| crystal | symmetry | functional | incompressibility [GPa] |
|---|---|---|---|
| GaRbF4 | P4/mmm | PBEsol | 60 |
| cadmium cyanamide | I-42d | PBEsol | 51 |